First-principles data

Mn3O2(TeO3)2 (C2/m) was studied in r²SCAN+U+rVV10, where its shear modulus equals 33 GPa and its Young's modulus equals 84 GPa.
Within r2SCAN, a He interstitial in CaSc8SiS10 (P1) is found to have a binding energy of one added He atom of -0.35 eV, a volume that one added He atom takes up of 3.4 Å³ and a change of the cell's net moment with one He atom added of 0.00 μB.